Calculated properties

rev-vdW-DF2//r2SCAN+rVV10 run on a-SiO2 (4.1 OH/nm²), reaction O-[C3H9Si]* + AlMe2(OiPr) → O-AlMe(OiPr)* + [C3H9Si]Me (AlMe2(OiPr) = isopropoxodimethylaluminium) at a full inhibitor layer of (dimethylamino)trimethylsilane (bound by SiMe3(NMe2) + H* → SiC3H9* + C2H7N; 2.8 per nm²), simulation cell cross-section 1.45 nm² (remark: not checked against measurements; one patch of a glass that a learned potential made; the slab has a lower form) finished: transition-state energy (relative to the separated reactants) = 1.07 eV, activation barrier (from the adsorbed state) = 1.59 eV, reaction energy (from the separated reactants to the adsorbed products) = -0.94 eV, reaction energy (from the separated reactants to the separated products) = -0.51 eV
ωB97M-V//r2SCAN+rVV10 run on amorphous Al2O3 with 7.2 OH per nm², reaction O-[C3H9Si]* + MoCp2H2 → O-MoH(C5H5)2* + [C3H9Si]H (MoCp2H2 = bis(cyclopentadienyl)dihydridomolybdenum) at a full inhibitor layer of (dimethylamino)trimethylsilane (bound by SiMe3(NMe2) + H* → SiC3H9* + C2H7N; 2.7 per nm²), less one molecule per cell,, 1.11 nm² cell (remark: not checked against measurements; from a constrained structure, not a true saddle; one patch of a glass that a learned potential made; the slab has a lower form) finished: transition-state energy (relative to the separated reactants) = 2.58 eV, activation barrier (from the adsorbed state) = 3.57 eV
HSE06-D3(BJ)//r2SCAN+rVV10 run on amorphous Si3N4 with 4.3×10¹⁴ cm⁻² NH2 and 4.3×10¹⁴ cm⁻² NH, reaction RuO4 → RuO4* (in which the surface's Si-N bond parts) at a full inhibitor layer of butyltrihydroxysilane (bound by Si(nBu)(OH)3 + NH2* → SiC4H11O3* + NH3; 3.4 per nm²), simulation cell cross-section 1.16 nm² (remark: not checked against measurements; a structure isn't fully relaxed; from a constrained structure, not a true saddle; its edge-sharing tetrahedra may be unusually reactive; its electronic state is in doubt; one patch of a glass that a learned potential made; the slab has a lower form) finished: transition-state energy (relative to the separated reactants) = 2.23 eV, activation barrier (from the adsorbed state) = 2.64 eV, shift of the transition-state energy by the inhibitor (inhibited less uninhibited surface, each at its best site) = 1.68 eV
r2SCAN+rVV10 run on clean (110) facet of W, reaction HfI4 → HfI3* + I* at a full inhibitor layer of acetic acid (bound by AcOH → C2H3O2* + ½ H2; 7.4 per nm²), less one molecule per cell,, simulation cell cross-section 1.48 nm² (remark: not checked against measurements; the inhibitors move aside, over an unknown barrier) finished: transition-state energy (relative to the separated reactants) = 0.96 eV, activation barrier (from the adsorbed state) = 1.50 eV, shift of the transition-state energy by the inhibitor (inhibited less uninhibited surface, each at its best site) = 6.15 eV, reaction energy (from the separated reactants to the adsorbed products) = 0.88 eV